Calculated properties

Calculations on SiC(110) (F-43m) with a tetragonal TiAl3(112) overlayer with r²SCAN+rVV10 (remark: this method failed a lab check: work of separation) yield an ideal work of separation of 2.94 J/m2. With r²SCAN+rVV10, we obtain for tetragonal HgCdTe2(100) [zincblende (110)] with an orthorhombic NdRhO3(001) overlayer an ideal work of separation of 0.82 J/m2, a shortest distance across the interface of 2.17 Å and a dipole potential step across the interface of -0.14 eV. Calculations on R-3m GeSb2Te4(0001) on Pbca ZnAs(001) with r²SCAN+rVV10 yield an ideal work of separation of 0.34 J/m2, a shortest distance across the interface of 2.89 Å and a dipole potential step across the interface of -0.38 eV. With r²SCAN+rVV10, we obtain for cubic ZrO2(110) with a trigonal Ti2O(0001) overlayer (remark: this method failed a lab check: work of separation) an ideal work of separation of 2.75 J/m2.